{"formula": "the reaction Rh(CH2CHCHCH2)(Cp)* + O* → Rh(CH2CHCHCH2)* + cyclo[CH(O)CHCHCHCH]* on Rh(100)", "xc": "rev-vdW-DF2", "remark": "this method missed its lab check; an adsorbate's ring lies on the surface, and has nearly left its metal; only an estimate, as no saddle converged", "ETS − EIS, with the reactants adsorbed separately as the initial state [eV]": 1.53}
{"formula": "the reaction Ir(EtCp)(CO)2* + O* → Ir(EtCp)(CO)* + CO2* on Ir(111) precovered with 7.4 O per nm²", "case": "1.61 nm² cell", "xc": "RPBE//rev-vdW-DF2", "ETS − EIS, with the reactants adsorbed separately as the initial state [eV]": 1.91}
{"formula": "surface reaction Al(CH3)3Br* + ZrBr3* → Al(CH3)2Br* + Zr(CH3)Br3* on Al-terminated D0_23-ZrAl3(110)", "xc": "optB88-vdW//rev-vdW-DF2", "remark": "the same calculation in rev-vdW-DF2 missed its lab check; the saddle is only one stage's, and another may be higher; DFT didn't follow the whole path", "ETS − EIS, with the reactants adsorbed separately as the initial state [eV]": 0.19}
{"formula": "reaction Al(N(CH3)2)3* + Ni(tmeda)Cl2* → Al(N(CH3)2)3Cl* + Ni(tmeda)Cl* on Al-terminated Ni2Al3(10-11)", "case": "tmeda: tetramethylethylenediamine", "xc": "RPBE//rev-vdW-DF2", "remark": "only an estimate, as no saddle converged", "ETS − EIS, with the reactants adsorbed separately as the initial state [eV]": 4.99}